Formula	Symmetry	Case	Theory	Remark	Result
ZrTa2(10-10) slab	P6_3/mmc, no. 194	14.4 Å thick	EAM (force field)	-	surface energy γ 1.66 J/m2
HfZr2Ag	P4/mmm, no. 123	-	r²SCAN	-	mean atomic volume 21.4 Å³ per atom
HfSnS3Se	P-1, no. 2	N atom occupying a S lattice site (site 1 of 3), substitution level 1/12	BEEF-vdW	doubtful: it includes the strain energy of another functional's geometry	ΔE_sub 2.89 eV
Ba6IrPt	R-3, no. 148	-	PBEsol	without LO-TO splitting	highest Γ-point phonon frequency 121 cm-1